First-principles data

Q: What does harmonic transition-state theory on r2SCAN+rVV10//rev-vdW-DF2 give for the reaction Zr(CH3CH(CH2)CH3)Br3* + H* → ZrBr3* + CH3CH(CH3)CH3* on Al-terminated D023-ZrAl3(110) (remark: the same calculation in rev-vdW-DF2 missed its lab check on barriers)?
A: The log10 of the forward rate constant in s⁻¹ (200 °C, per site at unit coverages) is 4.8, the log10 of the forward rate constant in s⁻¹ (300 °C, per site at unit coverages) is 6.3, the log10 of the forward rate constant in s⁻¹ (400 °C, per site at unit coverages) is 7.4 and the log10 of the backward rate constant in s⁻¹ (300 °C, per site at unit coverages) is 7.4.